Calculations on LaCmCl6 (P-6) with DFT (PBEsol) yield a calculated energy gap of 2.8 eV. Calculations on B(C) (site 2 of 2) in AuC3Ta4 (P63/mmc) (B doping level: 5.56%) with DFT (PBEsol) yield a DOS near EF (about ±0.4 eV) of 0.374 states/eV per atom. Calculations on Mo substituting for Zr in ZrNbRu2 (P4/mmm) (1 in 8) with r2SCAN meta-GGA yield an a of 3.135 Å, a c-axis length of 6.714 Å, a mean distance between the dopant and its 8 nearest neighbours of 2.886 Å and a volume change per atom of 0.033 %. With HISS, we obtain for the (110) surface plane of Co2GeNi2Si3 (Fmm2) (6.6 Å thin film) (remark: doubtful: it includes the strain energy of another functional's geometry) a γ_surf of 1.1 J m⁻². With HLE17, we obtain for AlCuIrNb (F-43m) a calculated energy gap of 0.2 eV. With DFT (PBEsol), we obtain for the (010) surface of V3W3Mo2 (Immm) (10.9 Å film) a work function φ of 4.8 eV. With optB88-vdW, we obtain for S2Ta (R-3m) a DOS near EF (about ±0.4 eV) of 0.478 states/eV per atom. Calculations on the (110) surface plane of Pu (Fddd) (10.3 Å thin film) with v2-sregTM yield a work function φ of 3.5 eV. Calculations on In(Zr) in Te4TiZr (P2/m) (substituted fraction x = 1/4) with r2SCAN meta-GGA yield a DOS near EF (about ±0.4 eV) of 0.358 states/eV per atom. Calculations on the (0001) surface plane of Ni3Sn-type Pt3U (9.9 Å thin film) with PBEsol+SOC (remark: doubtful) yield a net magnetization of 0.3 μB/atom. With DFT (PBEsol), we obtain for neutral Vac(Mg) (12-fold site) in MgZn2-type BaMg2 (36-atom supercell) a DOS near EF (about ±0.4 eV) of 0.850 states/eV per atom. Calculations on Ir(Pd) in NiAs-type PdTe (substituted fraction x = 1/16) with MS-PBEl (remark: doubtful: it includes the strain energy of another functional's geometry) yield a ΔE_sub of 0.9 eV.